Simulation summary

formula  symmetry  functional  result
PbH4  I-43m  r2SCAN+D3(BJ)  me* 3.22 m_e
Co5Ta4Ti  P4/mmm  PET-OMat-S (machine-learned potential)  lowest optical phonon frequency at Γ (imaginary shown as negative) 44.60 cm-1